Calculated properties

Cd3GeS3Te [Amm2, No. 38], on the lattice of Cd3SnS3Te by LDA → density of states N(E) averaged over approximately E_F ± 0.2 eV 0.102 states/eV per atom